Computed values

## IrAu8 (110) surface (space group I4/mmm), 6.1 Å slab
LDA results
remark: doubtful: it includes the strain energy of another functional's geometry
surface energy: 1.8 J m-2

## Hg2Zn3Se2Te3 (11-20) surface (space group R3m), 4.3 Å slab
r²SCAN results
surface energy: 0.2 J m-2

## GaAl2BN4 (100) surface (space group I-4), 8.5 Å slab
r2SCAN+D3(BJ)-ATM results
remark: doubtful: a missing or small moment may come from starting with too little spin, or none
surface energy: 5.2 J m-2

## Nb8Ni (space group I4/mmm), (100) surface, 9.6 Å film
BEEF-vdW results
remark: doubtful: it includes the strain energy of another functional's geometry
surface energy: 2.6 J m-2

## LaAuO (space group R-3m), (11-20) surface, 10.1 Å film
LDA results
remark: doubtful: it includes the strain energy of another functional's geometry
surface energy: 0.9 J m-2

## Hf6AlAs2 (space group P-62m), (10-10) surface, 12.5 Å film
SevenNet-l3i5 (machine-learned potential) results
surface energy: 1.1 J m-2

## Ni4AgAl5 (space group P4/mmm), (110) surface, 6.1 Å film
HSE03 results
remark: doubtful: it includes the strain energy of another functional's geometry
surface energy: 1.5 J m-2

## Pb3SeTe2 (110) surface (space group P4/nmm), 9.6 Å slab
HSE06 results
remark: doubtful: the k-mesh, or the interpolation on it, may be too coarse
surface energy: 0.1 J m-2

## Cs2LaAgI6 (space group P-3m1), (10-10) surface, 7.2 Å film
r²SCAN results
remark: doubtful: it includes the strain energy of another functional's geometry
surface energy: 0.1 J m-2

## RhCu (110) surface (space group I41/amd), 11.7 Å slab
HSE12 results
remark: doubtful: it includes the strain energy of another functional's geometry
surface energy: 2.0 J m-2

## AgCuGeSe3 (010) surface (space group Cc), 6.0 Å slab
HSE06 results
remark: doubtful: it includes the strain energy of another functional's geometry
surface energy: 0.3 J m-2

## InAsF6 (11-20) surface (space group R-3), 11.4 Å slab
MACE-MPA-0 (machine-learned potential) results
remark: doubtful
surface energy: 0.1 J m-2